Computed values

| crystal | case | theory | remark | core-level O 1s binding-energy shift (relative to its element's mean in the defect-free film) [eV] |
|---|---|---|---|---|
| reduced-density amorphous InGaZnO4 (ρ = 5.53 g cm⁻³) | O atom (neighbours Ga at 1.90 Å (which has 4 O), Zn at 1.95 Å (5 O), In at 2.07 Å (4 O); 2.65 Å from the defect) at an O vacancy holding one H (charge +1; as H on metal; the missing O was bonded to 4 In; nearest metals In at 2.2 Å, In at 2.3 Å, In at 2.5 Å, In at 2.5 Å and Ga at 3.5 Å) | LAK ΔSCF on r2SCAN geometries | not checked against measurements; a learned potential made the glass; without the cell's charged background, about 0.2 eV higher per unit of positive charge | 0.44 |